Relaxed structures from a DFT study of an ordered monolayer of the thiol C11H25NS (R-SH → RS* + ½ H2, R = 11-aminoundecyl) on bare Pt(111)

They can include metastable forms, forms that only their symmetry keeps from distorting, and reference structures, such as a clean host or a free molecule. Many lattices were held, and may come from another functional. Learned potentials proposed many of the starting structures, and made any amorphous part.

A slab (11 C, 24 H, 1 N, 12 Pt and 1 S atoms), relaxed in rev-vdW-DF2 with the first 6 atoms held:
49
Lattice="-4.1634 2.4037 0 0 -4.8075 0 0 0 42" pbc="T T F"
Pt 0 -3.205 1
Pt -1.388 -0.801 1
Pt -2.776 1.603 1
Pt -2.776 -1.603 3.266
Pt 0 -1.603 3.266
Pt -1.388 0.801 3.266
Pt -0.02 -0.013 5.537
Pt -1.404 -2.462 5.57
Pt -2.834 0.014 5.574
Pt -1.556 -0.905 7.741
Pt -0.223 -3.301 7.984
Pt -2.956 1.453 7.978
S -3.461 -1.998 9.805
H -0.888 -1.353 10.301
C -0.56 -0.454 10.844
H -1.425 0.223 10.939
H -3.17 1.033 12.034
C -4.117 1.582 12.194
H -1.125 -2.617 12.423
H -3.86 -2.312 12.762
C -0.906 -1.701 13.005
H -1.876 -1.179 13.12
H -3.557 -0.189 14.276
C -0.374 -2.088 14.384
H -1.517 -3.912 14.543
H -0.18 -1.175 14.979
C -1.33 -3.003 15.147
H -2.313 -2.5 15.244
H -4.011 -1.51 16.432
C -0.829 -3.412 16.532
H -1.985 -0.426 16.662
H -0.641 -2.506 17.14
C -1.793 0.476 17.275
H -2.773 0.982 17.374
H -0.322 -0.449 18.566
C -1.303 0.054 18.66
H -2.463 -1.765 18.763
H -1.122 -3.853 19.277
C -2.277 -0.87 19.387
H -3.255 -0.362 19.481
H -0.832 -1.846 20.681
C -1.795 -1.31 20.77
H -2.995 1.711 20.83
H -1.601 -0.419 21.399
C -2.791 -2.221 21.472
H -3.754 -1.682 21.597
N -2.242 -2.726 22.742
H -2.92 1.458 23.19
H -2.098 -1.947 23.391

A slab (11 C, 24 H, 1 N, 12 Pt and 1 S atoms), relaxed in rev-vdW-DF2 with the first 6 atoms held:
49
Lattice="-4.1634 2.4037 0 0 -4.8075 0 0 0 42" pbc="T T F"
Pt 0 -3.205 1
Pt -1.388 -0.801 1
Pt -2.776 1.603 1
Pt -2.776 -1.603 3.266
Pt 0 -1.603 3.266
Pt -1.388 0.801 3.266
Pt -2.764 -0.006 5.539
Pt -1.381 -2.456 5.574
Pt -4.117 -2.383 5.577
Pt -1.237 -0.893 7.745
Pt -2.561 -3.284 7.983
Pt -3.994 -0.955 7.983
S -3.575 0.459 9.758
H -1.574 -0.766 10.501
C -2.424 -0.279 10.998
H -3.5 -2.124 11.253
H -2.054 0.585 11.579
C -3.239 -1.236 11.859
H -0.038 -3.157 12.118
H -1.573 -2.135 12.925
C -2.545 -1.66 13.154
H -3.616 1.281 13.368
H -2.311 -0.766 13.762
C -3.412 -2.619 13.968
H -0.238 -4.552 14.135
H -1.841 -3.511 15.169
C -2.824 -3.025 15.318
H -3.937 -0.061 15.482
H -2.624 -2.12 15.923
C -3.748 0.844 16.091
H -0.572 -1.071 16.209
H -2.248 -0.071 17.357
C -3.229 0.429 17.466
H -0.221 -3.797 17.591
H -3.041 1.332 18.078
C -0.027 -2.899 18.208
H -1.006 -2.392 18.314
H -2.734 -1.464 19.48
C -3.695 -0.925 19.589
H -0.751 -0.302 19.723
H -3.47 -0.031 20.2
C -0.531 -4.21 20.331
H -1.493 -3.674 20.44
H -3.284 -2.829 21.616
C -0.058 -4.64 21.715
H -1.345 -1.432 21.922
H -3.966 -1.343 22.311
N -1.128 -0.559 22.414
H -0.822 -0.829 23.352

A slab (11 C, 24 H, 1 N, 12 Pt and 1 S atoms), relaxed in rev-vdW-DF2 with the first 6 atoms held:
49
Lattice="-4.1634 2.4037 0 0 -4.8075 0 0 0 42" pbc="T T F"
Pt 0 -3.205 1
Pt -1.388 -0.801 1
Pt -2.776 1.603 1
Pt -2.776 -1.603 3.266
Pt 0 -1.603 3.266
Pt -1.388 0.801 3.266
Pt -1.364 -2.417 5.54
Pt -2.717 0.014 5.572
Pt -4.144 2.344 5.574
Pt -3.989 -0.901 7.742
Pt -1.165 -0.888 7.981
Pt -2.582 1.448 7.988
S -2.093 -2.003 9.8
H -3.945 -0.133 10.31
C -0.73 -2.681 10.848
H -0.908 -3.766 10.946
H -0.701 -0.874 12.035
C -0.712 -1.969 12.196
H -2.737 0.304 12.429
H -1.634 -2.196 12.763
C -3.642 0.037 13.008
H -3.616 -1.065 13.115
H -3.616 1.785 14.286
C -3.57 0.684 14.391
H -1.419 0.586 14.553
H -0.297 -2.005 14.983
C -2.304 0.304 15.155
H -2.259 -0.799 15.256
H -2.251 -2.763 16.44
C -2.201 0.943 16.54
H -0.046 -3.954 16.676
H -3.081 0.656 17.146
C -0.925 -4.242 17.286
H -0.873 -0.536 17.385
H -0.863 -2.503 18.572
C -0.811 -3.604 18.671
H -2.821 -1.3 18.78
H -1.685 0.915 19.285
C -3.691 -1.581 19.404
H -3.646 -2.682 19.504
H -3.57 0.164 20.691
H -1.404 -1.085 20.849
C -3.553 -0.938 20.784
H -0.257 -3.617 21.414
C -2.266 -1.344 21.488
H -2.252 -2.447 21.616
N -2.105 -0.614 22.758
H -1.227 -0.888 23.209
H -2.854 -0.878 23.406

A slab (22 C, 48 H, 2 N, 28 Pt and 2 S atoms), relaxed in rev-vdW-DF2 with the first 14 atoms held:
102
Lattice="-9.7146 -2.4037 0 0 -4.8075 0 0 0 42" pbc="T T F"
Pt -6.939 -5.609 1
Pt -4.163 -5.609 1
Pt -8.327 -3.205 1
Pt -5.551 -3.205 1
Pt -2.776 -3.205 1
Pt 0 -3.205 1
Pt -1.388 -0.801 1
Pt -8.327 -6.41 3.266
Pt -6.939 -4.006 3.266
Pt -4.163 -4.006 3.266
Pt -1.388 -4.006 3.266
Pt -5.551 -1.603 3.266
Pt -2.776 -1.603 3.266
Pt 0 -1.603 3.266
Pt -8.314 -4.811 5.517
Pt -5.551 -4.794 5.515
Pt -1.409 -2.378 5.539
Pt -2.744 -4.747 5.595
Pt -6.939 -2.392 5.571
Pt -4.171 -2.409 5.583
Pt -0.004 -0.056 5.625
Pt 0.001 -3.187 7.75
Pt -6.911 -5.743 7.816
Pt -4.121 -5.569 7.772
Pt -8.45 -3.166 7.931
Pt -5.369 -3.151 7.907
Pt -2.698 -3.266 8.02
Pt -1.394 -0.814 8.056
S -6.883 -4.052 9.31
S -2.264 -1.953 9.879
H -0.131 -3.103 10.091
C -0.828 -2.636 10.818
H -5.521 -6.045 10.853
C -6.729 -4.279 11.129
H -4.591 -4.597 11.248
H -0.325 -1.753 11.251
H -7.678 -4.754 11.43
H -1.784 -4.476 11.415
C -5.525 -5.138 11.489
H -6.676 -3.264 11.56
H -9.043 -7.038 11.896
C -1.243 -3.634 11.889
C -0.004 -4.149 12.63
H -1.944 -3.167 12.607
H -4.395 -2.52 12.751
H -9.154 -5.689 13.035
C -5.575 -5.527 12.97
H -6.537 -6.038 13.176
H -3.462 -1.108 13.259
C -4.428 -1.629 13.409
H -0.873 -1.177 13.396
H -5.578 -4.614 13.597
H -8.087 -3.694 13.761
C -0.305 -0.306 13.777
H -0.97 -4.618 14.51
C -8.755 -3.194 14.49
H -3.41 -3.889 14.687
H -8.19 -2.318 14.864
C -4.566 -2.069 14.867
H -5.542 -2.576 15.003
H -2.471 -2.488 15.222
H -9.605 -5.021 15.278
C -3.448 -2.997 15.343
H -4.599 -1.173 15.519
H -7.107 -5.126 15.664
C -9.041 -4.144 15.652
C -7.786 -4.627 16.382
H -9.712 -3.643 16.377
H -2.438 -5.252 16.613
H -7.228 -3.753 16.771
C -3.61 -3.443 16.797
H -4.584 -3.958 16.916
H -8.665 -6.454 17.125
H -1.514 -3.841 17.143
C -2.484 -4.362 17.271
C -8.119 -5.579 17.529
H -3.654 -2.55 17.451
H -6.202 -1.791 17.653
H -8.823 -5.086 18.227
C -6.912 -6.078 18.325
H -1.341 -1.758 18.53
H -6.356 -5.213 18.738
C -2.615 -4.815 18.726
H -3.561 -5.379 18.854
H -7.872 -3.075 19.012
H -0.503 -0.28 19.04
C -1.432 -0.864 19.175
H -2.693 -3.925 19.38
C -7.351 -2.203 19.454
H -5.43 -3.172 19.719
H -8.105 -6.499 20.084
C -6.227 -2.717 20.347
C -1.513 -1.318 20.63
H -2.401 -1.964 20.763
H -7.034 -4.531 20.918
H -5.757 -1.873 20.884
N -0.32 -2.098 21.001
H -9.23 -3.879 21.136
H -1.667 -0.425 21.273
N -6.782 -3.639 21.351
H -0.466 -2.56 21.902
H -6.107 -3.844 22.089

A slab (22 C, 48 H, 2 N, 28 Pt and 2 S atoms), relaxed in rev-vdW-DF2 with the first 14 atoms held:
102
Lattice="-9.7146 -2.4037 0 0 -4.8075 0 0 0 42" pbc="T T F"
Pt -6.939 -5.609 1
Pt -4.163 -5.609 1
Pt -8.327 -3.205 1
Pt -5.551 -3.205 1
Pt -2.776 -3.205 1
Pt 0 -3.205 1
Pt -1.388 -0.801 1
Pt -8.327 -6.41 3.266
Pt -6.939 -4.006 3.266
Pt -4.163 -4.006 3.266
Pt -1.388 -4.006 3.266
Pt -5.551 -1.603 3.266
Pt -2.776 -1.603 3.266
Pt 0 -1.603 3.266
Pt -8.326 -4.805 5.511
Pt -5.511 -4.79 5.507
Pt -6.929 -2.412 5.517
Pt -2.732 -4.763 5.603
Pt -9.709 -2.458 5.641
Pt -4.159 -2.411 5.592
Pt -1.4 -2.392 5.551
Pt -6.88 -5.585 7.713
Pt -9.632 -5.599 7.785
Pt -4.136 -5.581 7.81
Pt -5.458 -3.181 7.933
Pt -2.701 -3.252 7.986
Pt -8.288 -3.173 7.962
Pt -1.302 -0.8 8.019
S -6.847 -2.997 9.773
S -2.245 -1.911 9.819
H -0.124 -3.079 10.082
H -7.425 -5.288 10.389
H -5.028 -5.464 10.697
C -0.832 -2.598 10.79
C -6.922 -4.449 10.894
H -0.329 -1.713 11.217
H -1.826 -4.415 11.402
C -5.563 -4.858 11.452
H -4.936 -3.965 11.636
H -7.581 -4.087 11.707
H -9.083 -7.004 11.901
C -1.272 -3.577 11.867
C -0.044 -4.097 12.622
H -1.968 -3.086 12.573
H -4.122 -2.24 12.642
H -6.503 -1.629 12.601
C -5.753 -5.636 12.759
H -9.182 -5.641 13.016
C -4.48 -1.451 13.33
H -3.673 -5.501 13.368
H -0.945 -1.104 13.4
H -6.193 -4.954 13.515
H -8.163 -3.632 13.798
C -0.373 -0.234 13.777
H -1.043 -4.528 14.493
C -8.839 -3.123 14.514
H -3.366 -3.719 14.626
H -5.613 -2.675 14.71
C -4.711 -2.031 14.728
H -8.272 -2.248 14.887
H -2.61 -2.236 15.224
H -9.71 -4.942 15.297
C -3.537 -2.84 15.278
H -4.944 -6.01 15.426
H -7.22 -5.064 15.703
C -9.144 -4.067 15.674
C -7.899 -4.555 16.416
H -0.105 -1.156 16.391
H -2.517 -5.087 16.581
C -3.746 -3.314 16.718
H -4.702 -3.872 16.787
H -7.335 -3.683 16.801
H -1.649 -3.644 17.125
H -8.796 -6.37 17.164
C -2.605 -4.193 17.23
H -3.857 -2.433 17.38
C -8.24 -5.5 17.566
H -6.333 -1.728 17.674
H -8.936 -4.998 18.265
C -7.031 -6.009 18.353
H -1.468 -1.572 18.522
C -2.761 -4.641 18.685
H -3.703 -5.214 18.796
H -6.464 -5.148 18.76
H -0.652 -4.893 19.045
H -8 -2.997 19.052
C -1.579 -0.677 19.162
H -2.86 -3.748 19.332
C -7.464 -2.131 19.486
H -5.549 -3.118 19.715
H -8.202 -6.42 20.129
C -6.33 -2.656 20.359
C -1.688 -1.128 20.616
H -2.574 -1.78 20.732
H -7.166 -4.451 20.946
H -5.842 -1.815 20.885
N -0.5 -1.901 21.012
H -9.406 -3.685 21.138
H -1.864 -5.042 21.254
N -6.875 -3.569 21.376
H -0.651 -2.346 21.921
H -6.177 -3.798 22.086

A slab (22 C, 48 H, 2 N, 28 Pt and 2 S atoms), relaxed in rev-vdW-DF2 with the first 14 atoms held:
102
Lattice="-9.7146 -2.4037 0 0 -4.8075 0 0 0 42" pbc="T T F"
Pt -6.939 -5.609 1
Pt -4.163 -5.609 1
Pt -8.327 -3.205 1
Pt -5.551 -3.205 1
Pt -2.776 -3.205 1
Pt 0 -3.205 1
Pt -1.388 -0.801 1
Pt -8.327 -6.41 3.266
Pt -6.939 -4.006 3.266
Pt -4.163 -4.006 3.266
Pt -1.388 -4.006 3.266
Pt -5.551 -1.603 3.266
Pt -2.776 -1.603 3.266
Pt 0 -1.603 3.266
Pt -8.327 -4.819 5.523
Pt -0.004 -4.802 5.513
Pt -6.91 -2.396 5.494
Pt -5.555 -4.811 5.591
Pt -2.785 -4.781 5.554
Pt -4.119 -2.345 5.598
Pt -1.38 -2.441 5.66
Pt -8.276 -3.19 7.724
Pt -5.532 -3.157 7.796
Pt -1.321 -0.741 7.809
Pt -6.854 -5.581 7.896
Pt -4.105 -5.612 7.987
Pt -9.698 -5.52 7.978
Pt -2.696 -3.155 8.023
S -8.241 -5.992 9.718
S -3.695 -4.23 9.802
H -1.578 -0.567 10.237
H -7.321 -3.816 10.395
C -2.37 -4.94 10.879
C -7.733 -4.679 10.938
H -5.909 -5.788 11.2
H -1.341 -3.078 11.222
H -2.862 -0.955 11.429
H -8.641 -4.369 11.482
C -6.706 -5.358 11.838
C -1.817 -3.877 11.822
H -9.67 -2.491 12.208
H -7.183 -6.211 12.357
H -5.507 -3.628 12.366
H -2.646 -3.409 12.388
C -0.806 -4.492 12.793
C -6.063 -4.436 12.879
H -4.366 -5.742 13.158
H -1.271 -0.554 13.297
H -9.453 -5.094 13.38
H -6.844 -3.943 13.49
C -5.123 -5.233 13.787
C -0.268 -3.535 13.86
H -8.241 -2.347 14.238
H -5.698 -6.044 14.275
H -3.818 -3.606 14.392
H -1.111 -3.087 14.422
C -9.041 -6.66 14.825
C -4.409 -4.416 14.863
H -2.754 -0.984 15.086
H -9.595 -2.673 15.32
H -7.809 -4.97 15.41
H -5.158 -3.911 15.505
C -3.497 -5.283 15.733
C -8.39 -5.78 15.893
H -6.722 -2.31 16.194
H -4.097 -1.285 16.193
H -2.15 -3.712 16.384
H -9.174 -5.277 16.493
C -7.478 -6.592 16.814
C -2.763 -4.517 16.834
H -1.148 -1.134 17.04
H -8.071 -2.585 17.297
H -6.144 -4.991 17.411
H -3.504 -4.007 17.481
C -1.876 -0.611 17.691
C -6.756 -5.781 17.889
H -5.137 -2.382 18.13
H -2.496 -1.408 18.146
H -0.502 -3.875 18.333
H -7.494 -5.25 18.521
C -1.118 -4.674 18.79
C -5.865 -1.848 18.775
H -9.211 -3.7 18.962
H -6.479 -2.634 19.255
H -4.508 -5.074 19.378
H -1.84 -4.153 19.448
C -0.223 -0.785 19.621
C -5.102 -5.882 19.851
H -3.488 -2.506 19.944
H -0.837 -1.583 20.083
H -8.544 -6.475 20.27
H -5.816 -5.381 20.533
C -9.17 -2.459 20.717
C -4.159 -1.979 20.651
H -2.813 -5.345 21.249
H -4.745 -2.768 21.155
H -0.182 -4.353 21.388
N -8.281 -3.395 21.424
N -3.317 -1.328 21.663
H -8.844 -4.098 21.912
H -7.743 -2.904 22.142
H -3.893 -5.745 22.413

A slab (11 C, 24 H, 1 N, 16 Pt and 1 S atoms), relaxed in rev-vdW-DF2 with the first 8 atoms held:
53
Lattice="2.7756 4.8075 0 -2.7756 4.8075 0 0 0 42" pbc="T T F"
Pt 0 1.603 1
Pt -1.388 4.006 1
Pt 1.388 4.006 1
Pt 0 6.41 1
Pt 0 3.205 3.266
Pt -1.388 5.609 3.266
Pt 1.388 5.609 3.266
Pt 0 8.012 3.266
Pt -1.346 2.37 5.522
Pt 0.05 4.789 5.522
Pt -2.736 4.785 5.562
Pt -1.382 7.207 5.657
Pt -1.216 3.91 7.782
Pt 0.15 6.327 7.819
Pt 0.193 1.533 8.002
Pt 1.548 3.879 7.991
S 1.988 5.252 9.801
H -1.356 4.28 10.22
H -0.168 7.244 10.695
C -2.253 4.467 10.843
C 0.013 7.993 11.49
H -2.005 5.239 11.595
H -0.785 2.487 12.016
H 1.813 3.37 11.981
H 0.42 5.377 12.37
C 1.013 7.45 12.515
C 0.555 6.141 13.16
H -1.591 3.402 13.302
H -0.443 6.29 13.62
H -0.25 0.667 13.763
H 0.954 3.534 14.102
C 1.526 5.621 14.221
C 1.076 4.315 14.877
H 1.663 6.395 15.001
H 0.072 4.458 15.323
H 0.272 8.491 15.514
H -1.286 6.53 15.812
C 2.039 3.813 15.955
C -1.181 7.306 16.597
H 2.148 4.586 16.74
H 0.579 2.63 17.024
H 0.777 6.669 17.265
H -0.766 4.703 17.509
C -0.24 6.797 17.69
C -0.708 5.476 18.302
H -0.144 7.561 18.486
H -1.736 5.585 18.696
H 1.231 4.874 19.064
H -0.294 2.965 19.28
C 0.183 4.966 19.431
N -0.359 3.714 19.976
H 0.202 5.711 20.246
H 0.18 3.407 20.789

A slab (11 C, 24 H, 1 N, 16 Pt and 1 S atoms), relaxed in rev-vdW-DF2 with the first 8 atoms held:
53
Lattice="2.7756 4.8075 0 -2.7756 4.8075 0 0 0 42" pbc="T T F"
Pt 0 1.603 1
Pt -1.388 4.006 1
Pt 1.388 4.006 1
Pt 0 6.41 1
Pt 0 3.205 3.266
Pt -1.388 5.609 3.266
Pt 1.388 5.609 3.266
Pt 0 8.012 3.266
Pt -0.007 0.021 5.53
Pt 0.005 4.828 5.531
Pt -1.389 2.418 5.551
Pt -1.388 7.181 5.632
Pt -1.388 4.111 7.799
Pt 1.387 4.079 7.796
Pt 0.026 1.696 7.982
Pt -0.029 6.508 7.99
S 1.395 6.663 9.808
H 1.106 4.267 10.239
H -2.036 4.7 10.672
C 1.417 5.139 10.847
C 0.013 0.124 11.476
H 0.64 5.327 11.612
H 0.354 1.065 11.952
H -0.374 7.685 12.025
H -0.696 3.275 12.353
C -0.011 8.612 12.511
C -1.419 3.547 13.147
H 2.029 4.045 13.304
H -1.042 4.487 13.598
H 0.945 6.321 13.771
H 0.643 1.899 14.079
C 1.328 7.261 14.216
C -0.086 2.189 14.86
H 0.6 7.538 15.003
H 0.299 3.133 15.295
H 2.259 4.978 15.513
H -0.817 5.344 15.796
C -0.124 1.112 15.945
C -1.536 5.648 16.582
H 1.931 6.215 16.732
H -1.134 6.595 16.999
H -1.974 3.643 17.258
H 0.511 4.003 17.493
C -1.567 4.584 17.68
C -0.192 4.315 18.291
H -2.273 4.89 18.476
H 0.225 5.248 18.715
H -0.666 2.321 18.979
H -1.015 7.463 19.203
C -0.206 3.251 19.385
N 1.147 3.051 19.921
H -0.855 3.584 20.213
H 1.136 2.386 20.698

A slab (11 C, 24 H, 1 N, 16 Pt and 1 S atoms), relaxed in rev-vdW-DF2 with the first 8 atoms held:
53
Lattice="-5.5512 0 0 0 -4.8075 0 0 0 42" pbc="T T F"
Pt -2.776 -3.205 1
Pt 0 -3.205 1
Pt -4.163 -0.801 1
Pt -1.388 -0.801 1
Pt -4.163 -4.006 3.266
Pt -1.388 -4.006 3.266
Pt -2.776 -1.603 3.266
Pt 0 -1.603 3.266
Pt -2.833 -0.044 5.522
Pt -1.403 -2.486 5.565
Pt -4.217 -2.399 5.599
Pt -0.036 -0.035 5.56
Pt -2.908 -3.314 7.82
Pt -1.576 -0.931 7.788
Pt -0.192 -3.324 7.987
Pt -4.329 -0.971 7.986
S -4.818 -4.427 9.819
H -1.424 -0.735 10.027
C -0.72 -0.276 10.755
H -1.218 -4.189 11.165
H -5.335 -2.112 11.416
H -2.261 -2.31 11.668
C -0.371 -1.278 11.845
C -1.679 -1.796 12.459
H -5.289 -0.806 12.622
H -2.3 -0.931 12.764
H -3.39 -3.755 13.36
H -0.873 -3.589 13.391
C -1.512 -2.726 13.66
C -2.863 -3.223 14.178
H -3.499 -2.349 14.422
H -0.975 -2.196 14.471
H -4.671 -0.317 15.095
H -2.152 -0.212 15.163
C -2.772 -4.134 15.402
C -4.141 -4.588 15.909
H -4.762 -3.699 16.134
H -2.236 -3.603 16.214
H -0.411 -1.675 16.79
H -3.444 -1.562 16.926
C -4.077 -0.679 17.144
C -5.454 -1.143 17.619
H -0.529 -0.259 17.845
H -3.568 -0.14 17.968
H -1.718 -3.066 18.443
H -4.772 -2.935 18.646
C -5.406 -2.051 18.847
C -1.239 -2.522 19.278
H -1.871 -1.631 19.48
H -4.936 -1.501 19.685
N -1.149 -3.45 20.416
H -2.082 -3.77 20.69
H -0.76 -2.964 21.229
